compound & symmetry & system & functional & remark & M$_{tot}$ per cell [μB] & maximum atom-resolved spin moment [μB] \\
\hline
ordered CdSe$_{0.5}$Te$_{0.5}$ & R3m & vanadium-on-cadmium substitution (next to 3 Se and 1 Te), 1 in 14 & PBE & doubtful: the moment doesn't fit the electron count, so bands are partly filled on this k-mesh & 2.75 & 2.794 \\